Calculations on a near-interface V_Ga-H defect in a pseudomorphic Al0.25Ga0.75N/GaN(0001) heterostructure (4.2 Å into the Al0.25Ga0.75N from interface 1, the Ga face, (0001), of GaN against Al0.25Ga0.75N) with HSE06 hybrid DFT (remark: one site in one model; the defect moves or rebonds away from this site; not checked against measurements) yield a binding energy (positive if bound) relative to interstitial H 5.0 Å into the Al0.25Ga0.75N (Fermi level at the VBM of GaN) of 1.68 eV.